Simulation summary

rigid-ion Morse (force field) predicts that ZrO2(100) surface in Pca2_1, orthorhombic (t_film = 5.3 Å) (remark: doubtful: the cells may differ in a second way, such as a distortion that only some of them made, so their differences needn't come from the stated change) has a surface energy γ of 2.42 J/m². In experiments on ZrO2 (amorphous), the mean surface energy is 0.7 J/m² (surface enthalpy, derived from calorimetric data).
DFT-PBE gives ordered W0.5Mo0.5Si2(110) surface in P4/mmm, tetragonal (t_film = 4.5 Å) an electron work function of 4.43 eV.
PET-OMAD-S (machine-learned potential) gives a P-for-B substitution (P(B)) in RuB2 in Pmmn, orthorhombic (site fraction 1/16) a substitutional energy of 1.06 eV.
PBEsol+D3(BJ) gives GaAs(110) surface (t_film = 4.0 Å) (remark: doubtful: it includes the strain energy of another functional's geometry) a surface energy γ of 0.80 J/m². When it is measured, the surface energy is 0.86 J/m² (zinc-blende, (110) face).
DFT-PBEsol gives a Pd-for-Ru substitution (Pd(Ru)) in NiRuSi4 in P4/mmm, tetragonal (site fraction 1/4) a substitutional energy of -0.01 eV.
PET-OMAD-S (machine-learned potential) predicts that the (11-20) surface of Zn2SeTe in P3m1 (4.2 Å film) has a surface energy γ of 0.25 J/m².
PET-OMAD-S (machine-learned potential) gives WTaN2(11-20) surface in P-6m2, hexagonal (t_film = 5.8 Å) a surface energy γ of 2.39 J/m².
PBE+D3(BJ) predicts that ordered InP0.4As0.2Sb0.4(010) surface in Cm, monoclinic (t_film = 8.7 Å) has a CBM depth below vacuum of 3.65 eV.
HSE06@PBE predicts that the (010) surface of Sn3Ge3SeS2Te3 in Cm (12.4 Å film) has a calculated band gap of 1.07 eV.
DFT-PBE gives Si3C(11-20) surface in P3m1, trigonal (t_film = 3.4 Å) a mean NN distance of 1.911 angstrom, a distance between the top and bottom atomic planes of the slab of 2.722 angstrom and a shortest nearest-neighbor distance of 1.770 angstrom.
rSCAN gives Bi2Si3O9 in P6_3/m, hexagonal a calculated largest gap near EF of 4.008 eV and a calculated energy of the lowest unoccupied state relative to the highest occupied state of 4.008 eV.
PET-OMat-S (machine-learned potential) gives Ge6Si3C in Cm, monoclinic a V/N of 20.0 Å^3/atom.
PET-OMat-S (machine-learned potential) predicts that Cu2Ni2Co(110) surface in I4/mmm, tetragonal (t_film = 3.5 Å) has a surface energy γ of 2.02 J/m².
PBE+D3(BJ) predicts that a Sb-for-W substitution (Sb(W)) in WNbO4 in P-6m2, hexagonal (+1.5% biaxial strain in the (0001) plane, 1/4 doping) (remark: doubtful) has a substitutional energy of 5.31 eV.
DFT-PBEsol gives BaSrAg4O4 in I-4m2 a V/N of 17.3 Å^3/atom.
DFT-PBE predicts that a (111) film of Pt (t ≈ 9 Å, outermost Pt atoms replaced with Rh) has a calculated band gap of 0.00 eV.
DFT-PBEsol predicts that PdNbY(110) surface in I4mm, tetragonal (t_film = 9.1 Å) has an electron work function of 3.36 eV.
PBE+D3(BJ) gives a sheet of NbSSe in R3m, rhombohedral (4-layer stack) an energy of cleavage of 0.62 J/m².
HSE06@PBE predicts that Se5S in C2, monoclinic has a calculated largest gap near EF of 1.302 eV and a calculated energy of the lowest unoccupied state relative to the highest occupied state of 1.302 eV.
DFT-PBEsol predicts that Hf2Ti4C3N3 in Cm has a heat of formation of -1.44 eV/atom.
rVV10 predicts that neutral antisite Se on the Mo sublattice (Se(Mo)) in MoTiS2Se2 in P3m1, trigonal (periodic cell with 24 atoms) has an average displacement of first-nearest-neighbor atoms away from the defect site of 0.122 angstrom and a largest displacement magnitude among host-lattice atoms of 0.220 angstrom.
PBE+D3(BJ) gives SnPbBr2I2 in R3m, rhombohedral a calculated largest gap near EF of 2.101 eV and a calculated energy of the lowest unoccupied state relative to the highest occupied state of 2.101 eV.
PET-OMAD-S (machine-learned potential) gives ordered Ta0.5Nb0.5ReSi4 in P-1, triclinic a VRH shear modulus G of 142.9 GPa, a Hill Young's modulus EH of 345.4 GPa, a highest Γ-point phonon frequency of the simulation cell of 401.9 cm-1, an excess enthalpy over a mechanical mixture of C2/m NbReSi4 and C2/m TaReSi4 of 0.227 meV atom⁻¹, a VRH Poisson's ratio of 0.209 and an aggregate compressional wave velocity VP of 6.607 km s⁻¹.
r²SCAN+rVV10 predicts that a (100) film of ordered PtGe0.5Si0.5 (thickness ≈ 10 Å, indexed as {110} in the underlying tetragonal cell, Pb substituted for the outermost Ge) has a calculated band gap of 0.00 eV.